{"compound": "SnCl₃", "space_group": "#12", "system": "external pressure of 4 GPa", "method": "r²SCAN+D3(BJ)", "remark": "doubtful: the cells may differ in a second way, such as a distortion that only some of them made, so their differences needn't come from the stated change", "calculated bandgap [eV]": 2.2}
{"compound": "Cu₂MgGeTe₃Se", "space_group": "#8", "method": "r²SCAN0", "calculated bandgap [eV]": 1.9}
{"compound": "Sr2LaTaO6", "space_group": "C2/m", "system": "on the lattice of Ba2LaTaO6", "method": "hybrid DFT (HSE06)", "calculated bandgap [eV]": 5.0}
{"compound": "Ga₄NAs₂Sb", "space_group": "#121", "system": "external pressure of 1 GPa", "method": "GLLB-SC", "calculated bandgap [eV]": 0.7}
{"compound": "PtIrW₂", "space_group": "#65", "method": "hybrid DFT (HSE06)", "calculated bandgap [eV]": 0.0}
{"compound": "Sn₃SSe₂Te₃", "space_group": "#156", "system": "at the lattice parameters of Pt₃SSe₂Te₃", "method": "hybrid DFT (HSE06)", "calculated bandgap [eV]": 0.0}
{"compound": "indium(II) selenide (InSe)", "space_group": "#166", "method": "PBEsol0", "calculated bandgap [eV]": 1.6, "measured": "InSe (layered): band gap 1.29 eV (indirect)"}
{"compound": "lithium selenoindate (LiInSe₂)", "space_group": "#166", "method": "hybrid DFT (HSE06)", "calculated bandgap [eV]": 1.6, "measured": "LiInSe2 (Pna21): band gap 2.83 eV (298 K)"}
{"compound": "TlLi₂Sb", "space_group": "#225", "method": "r²SCANh", "calculated bandgap [eV]": 0.8}
{"compound": "CaRbCsBrI₃", "space_group": "#44", "system": "at the lattice parameters of CsRbCaClI₃", "method": "DD-RSH-CAM", "calculated bandgap [eV]": 6.4}
{"compound": "PtIrSi", "space_group": "#216", "method": "revTPSS", "calculated bandgap [eV]": 0.0}
{"compound": "BiAl₂SbO₈", "space_group": "#65", "system": "at the lattice parameters of Sc₂BiSbO₈", "method": "DFT-LDA", "calculated bandgap [eV]": 0.0}
{"compound": "TiSeTe", "space_group": "P-3m1", "method": "hybrid DFT (HSE06)", "calculated bandgap [eV]": 0.0}
{"compound": "PtRb₂Se₂", "space_group": "#71", "system": "under biaxial strain of +2.4% in the (100) plane", "method": "B3LYP", "calculated bandgap [eV]": 2.3}
{"compound": "V₂Ta₂C₃", "space_group": "#160", "system": "at the lattice parameters of Ta₂Nb₂C₃", "method": "optPBE-vdW", "calculated bandgap [eV]": 0.0}
{"compound": "Ca4Cu2SbAsBi2", "space_group": "Cm", "method": "hybrid DFT (HSE06)", "calculated bandgap [eV]": 0.0}